Simulation summary

Formula  Space group  System  Theory  Remark  Result
amorphous Si₃N₄ surface with 4.3 F/nm² and 4.3 NH/nm²  -  etch step (*N)3SiF + Cl(g) → (*N)2SiClF + *N• (Cl• breaking the Si-N back bond, from the Si side), Si centre, initial bonds to F/N/N/N of 1.58/1.73/1.77/1.80 Å, 1.80 Å bond ruptured, surface supercell of 1.16 nm²  r2SCAN+rVV10  one patch of a glass that a learned potential made; one site of one small amorphous model; the surface is metastable, as it has a lower form  theoretical pre-reaction bandgap of the thin slab with surface states 4.04 eV; theoretical energy gap Eg of the thin slab with its surface states at the transition state 0.41 eV
intact O₂ molecule in the interstitial space of amorphous In–Ga–Zn oxide (In/Ga/Zn = 3/1/2)  -  -  HISS  a learned potential made the glass; not checked against measurements, and a related check on crystals missed  standard deviation of the effective electron-electron correlation energy U over near-void sites 0.63 eV
reaction Al(C2H5)3* → Al(C2H5)2* + C2H5* on Al-terminated θ-CuAl2(001) precovered with 2.2 Me-amd per nm²  -  1.83 nm² cell, Me-amd: N,N'-dimethylacetamidinate  optB88-vdW//rev-vdW-DF2  the same calculation in rev-vdW-DF2 missed its lab check on clean surfaces' barriers; the layer has a lower arrangement that the search missed; the barrier may be too high, as the path starts above the reactants' lowest state; the saddle has no imaginary mode on a rigid slab; the layer rearranges into a higher form than its reference, and a lower one may exist; the clean surface's cell may differ in width  transition-state energy relative to that on the clean surface, both referenced to the gas phase 0.25 eV
the aqueous cleavage of the Si-Br bond of Si(SiH3)3-Br (a cluster model of silicon after a halogen's etch) by H3PO4  -  3 further explicit waters, etchant at 1 mol/L, associative path  ωB97M-V/SMD//B3LYP-D4  this method missed its lab check  G_rel of the intermediate (adduct, 25 °C, separated reactants as reference) 6.3 kJ mol⁻¹; free-energy change from the separated reactants to the second transition state (Si–Br bond scission accompanied by hydrogen transfer) at 25 °C 14.8 kJ mol⁻¹
amorphous In-Zn mixed oxide with a molar In-to-Zn ratio of 5:1  -  In atom (bonded to 5 O; to 6 O without the defect; 2.28 Å from the defect) at an O vacancy (charge 0; the missing O was bonded to 4 In; nearest metals In at 1.9 Å, In at 1.9 Å, In at 2.3 Å, In at 2.4 Å and In at 3.8 Å)  DFT-r2SCAN  such values missed their lab check, which had only other elements; a learned potential made the glass; it may ionize in a larger cell  ¹¹⁵In C_Q 272 MHz; ηQ 0.41
reactant complex of the gas-phase oxidative addition Cu(hfac) + CH3CH2I → Cu(C2H5)(hfac)I  -  singlet; hfac: hexafluoroacetylacetonate  PW6B95-D3(BJ)//ωB97X-D3(BJ)  not checked against measurements  enthalpy minus the summed enthalpies of the isolated reactants, all at 298 K -106.2 kJ mol⁻¹
V_Ga near the Al₂O₃/In₀.₅Ga₀.₅As(001) interface with As termination  -  2.4 Å deep in In₀.₅Ga₀.₅As, measured from interface 1 (upper As-terminated (001) face of In₀.₅Ga₀.₅As against Al₂O₃), 4 As neighbours  DFT-r2SCAN  one site in one model; includes a wider rearrangement of the stack; the carrier is trapped on other atoms nearby; not converged with the cell's size; the same calculation in HSE06 missed its lab check  effective correlation energy U_eff at charge state -2 -0.24 eV
non-crystalline In–Ga–Zn oxide with [In]:[Ga]:[Zn] = 1:2:1  -  O atom (bonded to 1 In and 2 Ga; 3.98 Å from the defect) at interstitial H (charge -1; as a hydroxyl; nearest metals Ga at 2.4 Å, Zn at 2.6 Å, In at 3.0 Å, Ga at 3.1 Å and Ga at 3.5 Å)  HSE06 on r2SCAN geometries  such values missed their lab check; a learned potential made the glass; it may ionize in a larger cell; metals trap two of the electrons, and in HSE06 such forms are almost never as stable as charge +1  ¹⁷O quadrupole coupling constant (C_Q) -5.27 MHz
non-crystalline In–Ga–Zn oxide with [In]:[Ga]:[Zn] = 2:3:1  -  O atom (bonded to 1 In, 1 Ga and 1 Zn; 3.67 Å from the defect) at interstitial H (charge +1; as a hydroxyl; nearest metals Ga at 2.5 Å, In at 2.6 Å, In at 2.8 Å, In at 2.8 Å and In at 3.1 Å)  HSE06 on r2SCAN geometries  such values missed their lab check; a learned potential made the glass  ¹⁷O quadrupole coupling constant (C_Q) 4.09 MHz
monoclinic HfO₂  -  scandium–niobium defect pair (ScHf–NbHf), charge -1, spin 1/2, about C1 symmetry, nucleus: O with 1 Nb at 1.96 Å, 1 Hf at 2.10 Å and 1 Sc at 2.10 Å, 1.96 Å from the atom with the most spin  DFT-HSE06  -  p-projected spin magnetization within the atom's PAW sphere 0.001 electrons
α-Al₂O₃  -  substitutional silicon impurity at the aluminum site (SiAl), spin magnetic moments of 1 and 0 μB in charge states 0 and -1, respectively, metastable in charge state 0  DD-r2SCAN  it has rearranged away from the named sites; one charge is never the lowest (negative U); such barriers missed their lab check, and real ones can be far lower  classical thermal barrier for electron capture from the 1D configuration-coordinate model, starting charge state 0 0.13 eV; Eb (Marcus), electron capture, q = 0 0.12 eV
GaN  -  scandium–boron defect pair (ScGa–BGa), charge 0, Cs symmetry, local vibrational mode: the 4th highest of 6, in a phonon gap  DFT-r2SCAN  its lab check passed, but had no case like this  ¹¹B→¹⁰B isotope shift of the harmonic frequency for the defect's B atom 4.3 cm^-1
HfO₄Zr  #7  gallium–fluorine defect pair (GaHf–FO), polar orthorhombic phase, Hf and Zr in alternate (001) planes, charge +1, spin 1/2, on the O site with 2 Hf and 1 Zr at a mean 2.11 Å, about C1 symmetry, nucleus: O with 1 Ga at 2.02 Å, 1 Zr at 2.37 Å and 1 Hf at 2.40 Å, with the most spin  DFT-HSE06  a lower, rearranged state exists  isotropic hyperfine parameter a for ¹⁷O -53.5 MHz; A_dip(¹⁷O) (A∥ = A_iso + 2A_dip) -130 MHz; eQV_zz/h at the ¹⁷O nucleus -13.8 MHz; quadrupolar asymmetry parameter ηQ 0.35; N↑ − N↓ in the atom's Voronoi cell 0.881 electrons; s-orbital spin population in the atom's PAW sphere 0.013 electrons
Zn2SnO4  P4122  Pd on Sn's site, in the growth that favours it most, with chemical potentials relative to the elements of -0.08 eV for Pd and -3.41 eV for Sn  r2SCAN with HSE06 band edges  not checked against measurements  formation energy at the VBM for charge state +2 0.34 eV; formation energy at the VBM for charge state +1 -0.34 eV; formation energy at the VBM for charge state 0 0.54 eV; formation energy at the VBM for charge state -1 3.64 eV; formation energy with the Fermi level at midgap 0.54 eV
InGaZnO₄ in a low-density amorphous state at 5.24 g/cm³  -  O atom (bonded to 1 Ga and 2 Zn; 2.98 Å from the defect) at an O vacancy (charge +2; the missing O was bonded to 1 In, 1 Ga and 1 Zn; nearest metals Ga at 2.4 Å, In at 2.5 Å, Zn at 2.6 Å, Ga at 2.8 Å and Zn at 3.3 Å)  DFT-r2SCAN  not checked against measurements; a learned potential made the glass; without the cell's charged background, about 0.2 eV higher per unit of positive charge; with the core hole its sign may differ  O 1s binding energy shift in the initial-state approximation, relative to the O mean in the pristine film 0.04 eV; initial-state O 1s core-level binding energy shift relative to the same atom in the defect-free structure 0.13 eV
gas-phase oxidative addition RhCp + HF → RhHCpF  -  -  transition-state theory with Eckart tunneling on PBE0-D3(BJ)//ωB97X-D3(BJ)  the same calculation in ωB97M-V missed its lab check on rates; needs a change of spin, so may be far slower; may be far slower at low pressure  base-10 logarithm of the bimolecular rate constant in cm³ molecule⁻¹ s⁻¹ for the singlet path at 100 °C in the high-pressure limit -16.2; base-10 logarithm of the bimolecular rate constant in cm³ molecule⁻¹ s⁻¹ for the singlet path at 200 °C in the high-pressure limit -15.5; base-10 logarithm of the bimolecular rate constant in cm³ molecule⁻¹ s⁻¹ for the singlet path at 300 °C in the high-pressure limit -15.0; base-10 logarithm of the bimolecular rate constant in cm³ molecule⁻¹ s⁻¹ for the singlet path at 400 °C in the high-pressure limit -14.6
AsGa  -  tin–arsenic defect pair (SnGa–AsGa), charge 0, spin 1/2, about Cs symmetry, nucleus: As with 4 Ga at 2.44 to 2.45 Å, 5.56 Å from the atom with the most spin  DD-PBE0 on HSE06 geometries  -  CQ(⁷⁵As) -12.5 MHz; N↑ − N↓ in the atom's Voronoi cell 0.014 electrons
amorphous In-Ga-Zn oxide (In:Ga:Zn = 1:4:1)  -  O atom (bonded to 2 Ga and 1 Zn; 3.34 Å from the defect) at an O vacancy (charge 0; the missing O was bonded to 1 In, 1 Ga and 2 Zn; nearest metals Zn at 1.7 Å, In at 1.7 Å, Zn at 1.8 Å, Ga at 2.4 Å and Ga at 3.6 Å)  DFT-r2SCAN  not checked against measurements; a learned potential made the glass; with the core hole its sign may differ  O 1s binding energy shift in the initial-state approximation, relative to the O mean in the pristine film 0.01 eV; initial-state O 1s core-level binding energy shift relative to the same atom in the defect-free structure -0.09 eV
germanium vacancy (V_Ge) near the interface of SiO₂ with (001)-oriented Si₀.₅Ge₀.₅ biaxially strained to match silicon  -  EF at the VBM of Si₀.₅Ge₀.₅, vs. Ge, 2.1 Å into the Si₀.₅Ge₀.₅ from interface 1, site bonded to 2 Ge + 2 Si  DFT-HSE06  one site in one model; the defect moves or rebonds away from this site; includes a wider rearrangement of the stack; its rebonding leaves an atom further out short of a bond; not checked against measurements  E_f (q = 0) 1.75 eV
the reaction HCHO* → CH2* + O* on Rh(111) precovered with 1.9 (EtCp) per nm²  -  1.57 nm² cell  harmonic transition-state theory on RPBE//rev-vdW-DF2  any barrier to entering the layer is left out  common logarithm of the reaction probability per surface collision from the gas phase at 300 °C, layer blocking not included -9.5
antiparallel bilayer of GaSe-type InS in AbbA CbbC stacking  -  bottom-up stacking notation, uppercase anions  r2SCAN+rVV10  not checked against measurements  highest valence-band energy minus the top-side vacuum energy, at 0.18 of the way from the Γ point to the K point -6.374 eV; fraction of the VBM probability density in layer 1 from the bottom 50 %; fraction of the VBM probability density in layer 2 from the bottom 50 %; zone-center conduction-band minimum (CBM) measured from the upper-surface vacuum level -4.533 eV; CBM weight on layer 1 from the bottom 50 %; CBM weight on layer 2 from the bottom 50 %
the gas-phase dissociation In(allyl)Me2⁻ → InMe2⁻ + allyl  -  -  ωB97M-V//ωB97X-D3(BJ)  not checked against measurements  dissociation energy D_0 1.32 eV
amorphous Ga2O3  -  Ga atom (bonded to 4 O at 1.80 to 1.87 Å), defect-free, quenched sample 7  HSE06 on r2SCAN geometries  such values missed their lab check; a learned potential made the glass  ⁷¹Ga quadrupolar coupling constant C_Q 15.8 MHz
CNTi₂  #141  vacancy-assisted vanadium migration, ordered compound, not a random alloy, X_Ti–V_Ti pair (X = migrating atom)  optB86b-vdW on r2SCAN geometries  not checked against measurements; activation energies built on it missed their lab check  migration barrier in all three dimensions 4.30 eV; highest saddle-point energy for solute jumps, relative to the most stable solute–vacancy pair 4.30 eV
the reaction TaH(Cp)* → TaH* + (Cp)* on N-terminated ε-TaN(10-11)  -  -  RPBE//rev-vdW-DF2  a much lower path may exist; only an estimate, as no saddle converged  forward barrier Ea,fwd, referenced to the adsorbed reactant 2.35 eV
O vacancy with 2 H atoms added near the interface between SiO₂ and GaN(1-100)  -  in the amorphous SiO₂, 0.7 Å away from interface 1  DFT-HSE06  one site in one model; includes a wider rearrangement of the stack; this method missed its lab check  Et − Ev (+2/0), GaN 2.44 eV
baddeleyite (O₂Zr)  -  substitutional cobalt impurity at the zirconium site (CoZr), charge +2, spin 5/2, about C1 symmetry, nucleus: O with 3 Zr at 2.15 to 2.23 Å, 2.93 Å from the atom with the most spin  r2SCAN on HSE06 geometries  a lower, rearranged state exists; the ground state is unsure  eQV_zz/h at the ¹⁷O nucleus -11.4 MHz; N↑ − N↓ in the atom's Voronoi cell 0.709 electrons
amorphous In-Zn mixed oxide with a molar In-to-Zn ratio of 2:1  -  Zn atom (bonded to 4 O; to 5 O without the defect; 2.35 Å from the defect) at an O vacancy holding two H (charge 0; as two H on metals; the missing O was bonded to 1 In and 2 Zn; nearest metals Zn at 2.0 Å, In at 2.1 Å, Zn at 2.3 Å, In at 3.4 Å and In at 3.4 Å)  HSE06 on r2SCAN geometries  such values missed their lab check; a learned potential made the glass  ⁶⁷Zn quadrupolar coupling constant C_Q 36.4 MHz
O₂* dissociation to 2 O* on Ru(0001) + 3.1 Me-amd/nm²  -  1.59 nm² cell, Me-amd: N,N'-dimethylacetamidinate  harmonic transition-state theory on r2SCAN+rVV10//rev-vdW-DF2  the same calculation in rev-vdW-DF2 missed its lab check on clean surfaces' barriers  log10 of the forward rate coefficient in s⁻¹ at 200 °C 11.9; log10 of the forward rate coefficient in s⁻¹ at 300 °C 12.1; log10 of the forward rate coefficient in s⁻¹ at 400 °C 12.2; log10(k_rev/s⁻¹) at 300 °C, per site at unit coverages -19.9
Ge at the Σ7 [-111] symmetric tilt boundary with a (321) boundary plane in bcc Mo  -  Mo substitutional site, 1.8 Å off the boundary plane, 1 solute/0.93 nm²  DFT-r2SCAN  this method missed its lab check  solute binding energy relative to a substitutional site in bulk Mo, negative if bound -0.87 eV
non-crystalline In–Ga–Zn oxide with [In]:[Ga]:[Zn] = 1:3:6  -  Zn atom (bonded to 4 O; 2.74 Å from the defect) at an O vacancy holding two H (charge +2; as one H on metal and a hydroxyl; the missing O was bonded to 2 Ga and 1 Zn; nearest metals Ga at 1.8 Å, Ga at 1.9 Å, Zn at 2.6 Å, Zn at 3.2 Å and Ga at 3.4 Å)  LAK on r2SCAN geometries  such values missed their lab check; a learned potential made the glass  ⁶⁷Zn quadrupolar coupling constant C_Q 19.3 MHz
4H-SiC(0001) slab whose top Si atoms each carry one OH  -  ordered monolayer of the silanetriol C12H25F3O3Si (O-H* + R-Si(OH)3 → O-Si(OH)2R* + H2O, R = 12,12,12-trifluorododecyl), coverage 4.88 molecules nm⁻², 2 per surface cell  r2SCAN+rVV10 on rev-vdW-DF2 geometries  this kind of calculation missed its lab check; on the hexagonally stacked one of this polytype's two terraces; such changes were mostly too negative; the silanes aren't cross-linked; the uncoated slab has two close forms, which differ in work function  Φ_coated − Φ_uncoated (step in E_vac at zero band bending) 2.71 eV